the gas-phase ion-pair formation e⁻ + Ni(OMe)2 → Ni(OMe)⁻ + OCH3⁺ (rearranged) + e⁻ by ωB97M-V//ωB97X-D3(BJ) (remark: not checked against measurements; a ground state's spin is unsure; an electronic state is unsure) => reaction threshold energy from thermochemistry at 0 K 9.61 eV
SiH₃⁻ + HfCl₃ fragmentation channel in DEA to gaseous Hf(SiH₃)Cl₃ by ωB97M-V//ωB97X-D3(BJ) (remark: not checked against measurements) => reaction threshold energy from thermochemistry at 0 K 1.23 eV
gas-phase dissociative electron attachment e⁻ + Ru(CO)4(PMe3) → Ru(CO)4⁻ + PMe3 by PBE0-D3(BJ)//ωB97X-D3(BJ) (remark: not checked against measurements) => reaction threshold energy from thermochemistry at 0 K 0.09 eV
electron-impact fragmentation of GaO(OH) gas into the cation Ga(OH)⁺ and the atomic anion O⁻ by CCSD(T)//ωB97X-D3(BJ) (remark: not checked against measurements) => reaction threshold energy from thermochemistry at 0 K 11.56 eV